First-principles data

compound	space group	system	measured	theory	result
ordered In$_{0.2}$Al$_{0.8}$P$_{0.8}$Sb$_{0.2}$	No. 160	-	-	r²SCAN	lattice constant a 4.028 Å; lattice constant c 49.44 Å
Nb1 Ta6	No. 12	(100) surface, slab thickness = 10.3 Å	-	HSE	work function 4.2 eV
hexagonal Ga$_{2}$S$_{3}$	No. 169	-	Ga2S3 (Cc): formation enthalpy -122.8 kcal/mol (298 K)	r2SCAN+rVV10	formation energy -0.9 eV/atom
Ca1 Sc4 Zn5	No. 123	(101) surface, slab thickness = 9.9 Å	-	r2SCAN+rVV10	density of states within about 0.2 eV of the Fermi level 0.916 states/eV per atom